[DFT-PBE] Zr3Si3N8 (space group C2): electron effective mass = 0.65 electron masses
[DFT-PBE] perovskite MgGeO3 (space group Pnma): electron effective mass = 0.39 electron masses
[PW91] cubic CsPbBr3 (space group Pm-3m), +0.8% uniaxial strain along [111]: electron effective mass = 0.22 electron masses
[DFT (r2SCAN)] delafossite ScCuO2 (space group R-3m): electron effective mass = 0.70 electron masses
[AM05] YScAlN3 (space group P3m1) (remark: doubtful: the gap is so narrow that the bands may be inverted): electron effective mass = 0.28 electron masses
[DFT (r2SCAN)] ZnAl2ZrN4 (space group Pm): electron effective mass = 0.36 electron masses
[DFT (r2SCAN)] titanium orthosilicate (TiSiO4) (space group Pnc2), -1% biaxial strain in the (001) plane: electron effective mass = 2.22 electron masses
[LDA (VWN)] Cs2LiBiBr6 (space group Fm-3m): electron effective mass = 0.47 electron masses
[DFT-PBEsol] Rb2CaSnIBr5 (space group Pmmm): electron effective mass = 0.20 electron masses
[DFT (r2SCAN)] Ag2AlGaSe4 (space group I-4): electron effective mass = 0.13 electron masses
[mBJ] Pb2HfTiO6 (space group Fm-3m), +2% biaxial strain in the (001) plane, other dimensions held (remark: doubtful): electron effective mass = 1.24 electron masses
[DFT-PBEsol] NaLaHf2O6 (space group I-42m): electron effective mass = 1.26 electron masses